DFT results

crystal & case & theory & remark & result \\
\hline
bare cubic TaN(100), distorted & surface Ta atom (bonded to 5 N, and to O of the adsorbate; 0.4 Å below the adsorbate-free surface's top heavy atom) beside reacted SiMe3(OMe) (split into C3H9Si (on N) and CH3O (on Ta)), coverage 0.65 per nm² & RPBE ΔSCF on r2SCAN+rVV10 geometries & its lab check passed, but had no case like this; the thin slab distorts; the surface is metastable, as it has a lower form; the slab is probably too thin, so it may be 0.4 eV off; other products may be lower & XPS chemical shift of Ta 4f7/2 from the substrate component 0.14 eV \\
β-Si3N4(0001) surface with 6.0 NH2 and 6.0 NH groups per nm² & Ta atom (in a molecule with no bond to the surface; bonded to 5 N) of intact adsorbed Ta(NMe2)5, coverage = 0.67/nm2 & r2SCAN ΔSCF on r2SCAN+rVV10 geometries & not checked against measurements; less sure for a transition metal in a compound & core-level shift ΔEB of Ta 4f7/2 referenced to Ta bonded to 5 N in isolated PDMAT molecules -0.74 eV; initial-state part of the Ta 4f7/2 shift (relative to Ta bonded to 5 N in gaseous Ta(NMe2)5) -0.09 eV; final-state (screening) part of the Ta 4f7/2 shift (relative to Ta bonded to 5 N in gaseous Ta(NMe2)5) -0.65 eV \\
F/a-HfO2 at 6.7 F atoms nm⁻² & Ta atom (bonded to 5 Cl, and to F of the surface) of intact adsorbed TaCl5, coverage = 0.84/nm2 & PBEsol ΔSCF on r2SCAN+rVV10 geometries & not checked against measurements; one small patch, and a learned potential made the glass; the surface is metastable, as it has a lower form; less sure, as electrons probably drifted into a level that the hole pulls down; less sure for a transition metal in a compound & Ta 4f7/2 core-level shift with respect to Ta bound to 5 Cl atoms in gaseous TaCl5 -0.40 eV \\